First-principles data

At the DFT (r2SCAN) level, Co4Si (P-1) shows a shear modulus of 69 GPa and a Young's modulus of 186 GPa. According to hybrid DFT (HSE06), YAlO3 (P63cm) has a calculated least direct gap of 5.69 eV. At the DFT (r2SCAN) level, the (021) surface of Rb8WMo8Sb6TeO48 (C2) (remark: may be polar) shows a surface energy of 0.57 J/m². At the DFT (r2SCAN) level, Sr4TcO6 (R-3c) shows a volume of 15.0 Å³ per atom. At the DFT (r2SCAN) level, Ca7Ge9O24 (P1) shows a density of 4.49 g/cm³, an energy above competing phases of 37 meV/atom and a cohesive energy of 5.33 eV/atom. At the r²SCAN+rVV10 level, Cd2Al6Te11 (C2) shows a calculated band gap of 2.03 eV. According to hybrid DFT (HSE06), SrMgHf2O6 (P42/nmc) has a calculated least direct gap of 6.04 eV. At the DFT (r2SCAN) level, BaSrMg2Ta2N6 (P21/m) shows a volume of 14.3 Å³ per atom. According to r²SCAN+rVV10, Li3IrPd4Cd4In4 (Fm-3m) has a formation energy of -0.44 eV per atom. According to DFT (r2SCAN), Zr4BN (P-4m2) has a net magnetic moment of 0.00 μB per atom. At the DFT (r2SCAN) level, PbGe7O16 (P1) shows a formation energy of -1.60 eV per atom. At the DFT (r2SCAN) level, In9B28N37 (P3) shows a net magnetic moment of 0.00 μB per atom. At the DFT (r2SCAN) level, the (101) surface of FeNiP (P4/nmm) shows a work function of 4.72 eV. At the hybrid DFT (HSE06) level, OsAs4 (P21/c) shows a calculated least direct gap of 0.87 eV. At the r²SCAN+rVV10 level, the (103) surface of Tl2ThTe3 (Fddd) shows a surface energy of 0.41 J/m². At the hybrid DFT (HSE06) level, La2S3 (Ia-3) shows a calculated least direct gap of 3.38 eV. In experiments on La2S3 (γ, Th3P4-defect structure, I-43d), the optical gap is 2.8 eV. According to DFT (r2SCAN), HfSnB (P-3m1) has a formation energy of -0.56 eV per atom. According to r²SCAN+U, scaled to measurement, MgZnPN3 (Cc) (ion: Mn2+, site: Zn) has an energy of Mn²⁺'s emission from r2SCAN+U of 1.89 eV. According to DFT (r2SCAN), GaZrF7 (Pnma) has a volume of 12.2 Å³ per atom. At the DFT (r2SCAN) level, LiZnSi (P-6m2) shows a density of 3.66 g/cm³, an energy above competing phases of 20 meV/atom, a cohesive energy of 2.77 eV/atom and a states at Fermi level of 0.14 per eV per atom. At the DFT (r2SCAN) level, B20 RuGe (P213) shows a density of 10.09 g/cm³, an energy above competing phases of 7 meV/atom and a cohesive energy of 5.35 eV/atom. According to DFT (r2SCAN), tetragonal Ta5Si3 (face: (0 0 1), rich: Si) has a surface energy of the lowest termination of (001) at the Si-rich limit of 2.07 J/m² and a work function of the lowest termination of (001) at the Si-rich limit of 4.70 eV. At the r²SCAN+rVV10 level, Nb3TeS3 (P63/m) shows a net magnetic moment of 0.00 μB per atom. At the DFT (r2SCAN) level, LiHfNiAl (F-43m) shows a volume of 14.1 Å³ per atom.